Simulation summary

ScTaO4 (space group Cmmm, #65) by RPA@r2SCAN → ΔH_f -3.39 eV/atom
GaAl3P3Sb (space group Cm, #8) by r²SCAN (remark: without LO-TO splitting) → top zone-centre optical mode 423 cm⁻¹
La2Ru4Si3GeN2 (space group Amm2) by r²SCAN → density of states N(E) averaged over approximately E_F ± 0.4 eV 0.354 states/eV per atom, highest Gamma-point phonon wavenumber of the calculated cell 938.6 cm⁻¹
CsRbLa2O4 (space group P-6m2, #187), +1.5% biaxial strain in the (0001) plane by PBEsol → strain-induced change in total energy 5.273 meV/atom, average in-plane stress (σ_xx + σ_yy)/2 (tensile > 0) 2.785 GPa
BaSn2Te3 (space group C2/c, #15) by PET-OMat-S (machine-learned potential) → arithmetic mean of the Voigt and Reuss shear moduli 6.94 GPa, E_VRH 17.81 GPa, ν (Hill average) 0.283, longitudinal wave velocity of the polycrystalline aggregate 2.139 km/s, shear sound speed (polycrystalline) 1.176 km/s, Debye temperature (elastic) 112.5 K
Au2Mg3 (space group R-3m, #166) by PBEsol → lowest zone-centre optic mode frequency (negative when imaginary) 37.03 cm⁻¹
NaRhTe2 (space group P-3m1, #164) by PET-MAD-S 1.6 (machine-learned potential) → elastic tensor component C44 18.99 GPa, ν (Hill average) 0.295, longitudinal wave velocity of the polycrystalline aggregate 3.460 km/s, shear sound speed (polycrystalline) 1.866 km/s, Debye temperature (elastic) 212.6 K
VFeF6 (space group R-3, #148) by HSE12 → lowest zone-centre optic mode frequency (negative when imaginary) 82.50 cm⁻¹
SrInP (space group P3m1, #156) by PET-OMat-S (machine-learned potential) → elastic tensor component C44 31.46 GPa, ν (Hill average) 0.210, longitudinal wave velocity of the polycrystalline aggregate 4.089 km/s, shear sound speed (polycrystalline) 2.478 km/s, Debye temperature (elastic) 265.3 K
Rb2LiAlF6 (space group Fm-3m, #225) by HSE06+BSE → binding energy E_bind of the lowest momentum-direct exciton 1.587 eV, real part of the complex refractive index at 589 nm with excitonic effects 1.510
Ta5Fe (space group Cmmm, #65) by MACE-MPA-0 (machine-learned potential) → lowest zone-centre optic mode frequency (negative when imaginary) 87.90 cm⁻¹
Pt2RhAl (space group P4/mmm, #123) by PET-OMat-S (machine-learned potential) → atomic volume 14.7 Å3/atom
CaPtAu2 (space group P4/mmm, #123) by MACE-MPA-0 (machine-learned potential) → lowest zone-centre optic mode frequency (negative when imaginary) 77.13 cm⁻¹
Ni3AgAu2In6 (space group R-3, #148), +4.5% biaxial strain in the (0001) plane by PET-MAD-S 1.6 (machine-learned potential) → lowest zone-centre optic mode frequency (negative when imaginary) 44.49 cm⁻¹
Mg3Pt3Ge (space group R-3m) by r²SCAN → ΔH_f -0.66 eV/atom
ZnSiS3 (space group R-3, #148) by GW (G₀W₀@r2SCAN) → calculated band gap E_g 3.02 eV